Simulation summary

- a-HfO₂ (F coverage: 6.7 nm⁻²), reaction [C6H7N]* + HfCl4 → [C6H7N]·HfCl4 at a full inhibitor layer of aniline (bound by aniline → aniline*; 3.3 per nm²), less one molecule per cell,, 1.19 nm² supercell, gas pressure 10 Pa: transition-state theory on ωB97M-V//r2SCAN+rVV10 (remark: not checked against measurements; one patch of a glass that a learned potential made; the slab has a lower form; with estimated vibrations) log10 of net reaction events per site per second at 150 °C, disregarding competing reactions -6.3, log10 of net reaction events per site per second at 250 °C, disregarding competing reactions -1.5, log10 of net reaction events per site per second at 350 °C, disregarding competing reactions -0.3